Calculated properties

cubic zinc sulfide, point defect Co_Zn, net spin 3 μB at charge 0 and 2 μB at charge -1 / r2SCAN (remark: such energies were too low in their lab check) / E_em^vert (e⁻ capture, initial q = 0): 0.16 eV / vertical optical transition energy for electron ionization at q = -1: 0.68 eV / vertical emission energy for radiative capture of a hole by the defect in charge state -1: 2.03 eV / vertical optical transition energy for hole ionization at q = 0: 2.55 eV